DFT results

Compound	Case	Functional	in-plane lateral strain [%]
VSnSe<sub>4</sub>	two-dimensional structure, in-plane uniaxial ε = -1%, ⊥ shortest lattice translation	DFT-PBEsol	0.252
HfZrSe<sub>4</sub>	two-dimensional structure, in-plane uniaxial ε = +2.4%, ⊥ shortest lattice translation	DFT-PBEsol	-0.414
HfSnSe<sub>2</sub>S<sub>2</sub>	two-dimensional structure, in-plane uniaxial ε = -1.6%, ⊥ shortest lattice translation	DFT-PBE	0.381
Bi4SeTe5	sheet, -1% uniaxial strain along a shortest lattice vector	DFT-PBE	0.276
ordered Mg0.5Cd0.5Cl2	two-dimensional structure, uniaxially strained in-plane by +1%, normal to a shortest lattice vector	DFT-PBEsol	-0.289
As<sub>4</sub>P<sub>3</sub>Br<sub>3</sub>	two-dimensional structure, -1.2% uniaxial strain along the shortest lattice vector	DFT-PBE	0.180
NaSbSeTe	two-dimensional structure, +1.2% uniaxial strain along the shortest lattice vector	DFT-PBEsol	-0.609
Sb2OS2	sheet, +2.4% uniaxial strain in its plane, at right angles to a shortest lattice vector	DFT-r2SCAN	-0.341
PbO (plumbous oxide)	two-dimensional structure, +2% uniaxial strain along the shortest lattice vector	DFT-PBEsol	-1.704
WMoSe4	sheet, +1.2% uniaxial strain in its plane, at right angles to a shortest lattice vector	DFT-PBEsol	-0.220
VSnS<sub>4</sub>	two-dimensional structure, in-plane uniaxial ε = -1%, ⊥ shortest lattice translation	DFT-PBEsol	0.299
CrTaSe<sub>4</sub>	two-dimensional structure, +1.6% uniaxial strain along the shortest lattice vector	DFT-PBEsol	-0.133
HfZrO4	sheet, -1% uniaxial strain in its plane, at right angles to a shortest lattice vector	DFT-PBEsol	0.237
In6TeSSe4	two-dimensional crystal, uniaxially strained in-plane by +0.8%, normal to a shortest lattice vector	DFT-r2SCAN	-0.220
SnZnSSe	two-dimensional structure, in-plane uniaxial ε = -1%, ⊥ shortest lattice translation	DFT-PBEsol	0.274
TiPt<sub>2</sub>S<sub>2</sub>Se<sub>4</sub>	two-dimensional structure, -1% uniaxial strain along the shortest lattice vector	DFT-r2SCAN	0.249
MoReS<sub>2</sub>Te<sub>2</sub>	two-dimensional structure, +1.2% uniaxial strain along the shortest lattice vector	DFT-PBEsol	-0.215
MoTe<sub>2</sub> (molybdenum(IV) telluride)	two-dimensional structure, in-plane uniaxial ε = +1%, ⊥ shortest lattice translation	DFT-PBE	-0.556
Zr2Sn2SSe7	sheet, +2.4% uniaxial strain in its plane, at right angles to a shortest lattice vector	DFT-PBEsol	-0.764
W<sub>2</sub>SeTe<sub>3</sub>	two-dimensional structure, in-plane uniaxial ε = +1.5%, ⊥ shortest lattice translation	DFT-PBE	-0.242
WMoS<sub>4</sub>	two-dimensional structure, in-plane uniaxial ε = -0.75%, ⊥ shortest lattice translation	DFT-PBE	0.173
W<sub>2</sub>Se<sub>3</sub>Te	two-dimensional structure, in-plane uniaxial ε = +1.5%, ⊥ shortest lattice translation	DFT-PBE	-0.259
WMoSe3Te	sheet, +0.75% uniaxial strain along a shortest lattice vector	DFT-PBEsol	-0.142
HfZrS<sub>4</sub>	two-dimensional structure, +1.2% uniaxial strain along the shortest lattice vector	DFT-PBE	-0.228